Computed values

Calculations on NdRuBr [C2/m] with vdW-DF-cx yield a formation energy of -0.91 eV per atom. With DFT-r2SCAN, we obtain for Y3Ni2Cu9 [Immm] a formation energy of -0.19 eV per atom. Calculations on BiAl(BO3)2 [R-3] with DFT-r2SCAN yield a formation energy of -2.48 eV per atom. Calculations on ZnGaPS [R3m] with DFT-r2SCAN yield a formation energy of -0.73 eV per atom. With r2SCAN+rVV10, we obtain for ordered Mg0.5Zn0.5Se [P-4m2] a formation energy of -1.12 eV per atom. With r2SCAN+rVV10, we obtain for InBi [Fm-3m] (NSP calculation) a formation energy of 0.02 eV per atom. Calculations on MnGaAl [Amm2] with DFT-r2SCAN yield a formation energy of -0.17 eV per atom. With DFT-r2SCAN, we obtain for Sc2Co21B6 [Fm-3m] a formation energy of -0.19 eV per atom. With r2SCAN+U, we obtain for La2Mo3O12 [C2/c] a formation energy of -2.64 eV per atom. When it is measured, the formation enthalpy is -4324 kJ/mol, or -2.636 eV/atom (monoclinic). With DFT-r2SCAN, we obtain for Gd2CuO4 [I4/mmm] a formation energy of -2.88 eV per atom. Calculations on ordered CuIn0.5Al0.5S2 [I-4] with DFT-r2SCAN yield a formation energy of -0.80 eV per atom. Calculations on ordered Mg0.5Cd0.5Fe2O4 [F-43m] with r2SCAN+U yield a formation energy of -1.81 eV per atom. Calculations on Li2Cu5Si4O14 [P-1] with r2SCAN+U yield a formation energy of -2.10 eV per atom. With r2SCAN+rVV10, we obtain for ordered Sb2Se2.25S0.75 [P-1] a formation energy of -0.29 eV per atom. With r2SCAN+U, we obtain for K2MnV2O7 [P-421m] a formation energy of -2.39 eV per atom. Calculations on D03 Fe3Ga [Fm-3m] with DFT-PBEsol yield a formation energy of -0.09 eV per atom. With LAK, we obtain for Mg2ZnP2 [P3m1] a formation energy of -0.61 eV per atom. With r2SCAN+U, we obtain for Mn5CrO8 [C2/m] a formation energy of -2.12 eV per atom. With r2SCAN+rVV10, we obtain for ordered Mg0.5Hg0.5PbAs2 [I-4] a formation energy of -0.06 eV per atom. Calculations on Pd4Zn3Al [I4/mmm] with DFT-r2SCAN yield a formation energy of -0.66 eV per atom. With DFT-r2SCAN, we obtain for Cr3Si-type Ti3Pt (NSP calculation) a formation energy of -0.69 eV per atom. Calculations on Li2Pd [P6/mmm] with DFT-r2SCAN yield a formation energy of -0.34 eV per atom. With DFT-r2SCAN, we obtain for Hf3SiC [Cmcm] a formation energy of -0.87 eV per atom. With DFT-r2SCAN, we obtain for ScGaO3 [P63/mmc] a formation energy of -2.96 eV per atom. Calculations on FeSbO4 [Cmmm] with DFT-HSE06 yield a formation energy of -1.55 eV per atom. Calculations on La5SbTe5 [C2/m] with r2SCAN+rVV10 yield a formation energy of -1.79 eV per atom. With DFT-r2SCAN, we obtain for double perovskite LiLa2ReO6 a formation energy of -2.86 eV per atom. Calculations on SnSi2O6 [C2/c] with DFT-r2SCAN yield a formation energy of -2.59 eV per atom. With DFT-r2SCAN, we obtain for PbLu2S4 [Pnma] a formation energy of -1.86 eV per atom. Calculations on C15 TaV2 [Fd-3m] with DFT-r2SCAN yield a formation energy of -0.12 eV per atom. Calculations on K2PtAs2 [Cmcm] with r2SCANh yield a formation energy of -0.65 eV per atom. Calculations on CaLa3H8 [Pm-3m] with DFT-r2SCAN yield a formation energy of -0.71 eV per atom.